{"formula": "Hf2CSe", "sg": "P63/mmc", "case": "(11-20) surface, 8.5 Å film", "xc": "r²SCAN+SOC", "DOS within ~0.2 eV of E_F [states/eV per atom]": 0.517}
{"formula": "ordered Mg0.4Cd0.6Se0.4Te0.6", "sg": "Cm, No. 8", "xc": "BEEF-vdW", "electron effective mass [mₑ]": 0.12}
{"formula": "Cd2AlBiO6", "sg": "R3, No. 146", "xc": "DFT (PBEsol)", "theoretical max. energy gap near E_F [eV]": 1.846, "theoretical energy separation between the highest filled and lowest empty states [eV]": 0.716}
{"formula": "ordered In0.4Ga0.6Sb (100) surface", "sg": "I-4m2, No. 119", "case": "thickness t = 8.9 Å", "xc": "SOGGA", "VBM depth below vacuum [eV]": 4.4}
{"formula": "TiNb4Mo5 (110) surface", "sg": "P4/mmm, No. 123", "case": "thickness t = 9.0 Å", "xc": "DFT (PBEsol)", "DOS within ~0.2 eV of E_F [states/eV per atom]": 0.971}
{"formula": "TiIrCo2", "sg": "P4/mmm, No. 123", "case": "Zr-on-Ti substitution, on 1 of 8 sublattice sites", "xc": "r²SCAN+SOC", "substitutional energy [eV]": 0.5}
{"formula": "Ta2Sn3Se10", "sg": "P-1, No. 2", "case": "neutral Se antisite on the Sn site (site 2 of 2), 30-atom simulation cell, with respect to the elemental phases", "xc": "HSE06+D3(BJ)", "remark": "doubtful: it includes the strain energy of another functional's geometry", "defect formation enthalpy ΔH_f [eV]": 2.2}
{"formula": "full-Heusler ZrNi2Sn (110) surface", "case": "thickness t = 11.0 Å", "xc": "DFT (PBEsol)", "theoretical band gap E_g [eV]": 0.0, "measured": "bulk ZrNi2Sn (Heusler, Fm-3m): band gap = 0 eV (a metal, no gap)"}